DFT results

c-BN, native N interstitial, charge +1, spin 1, about D2d symmetry, nucleus: B with 4 N at 1.56 to 1.59 Å, 3.85 Å from the atom with the most spin, mean of 4 alike
functional: DD-PBE0 on HSE06 geometries
isotropic ¹¹B hyperfine coupling constant: -0.29 MHz
dipolar hyperfine coupling T of ¹¹B (A∥ = a_iso + 2T): 0.33 MHz
boron-11 quadrupole coupling constant (QCC): 0.36 MHz
spin density integrated over the atom's Voronoi cell: 0.000 electrons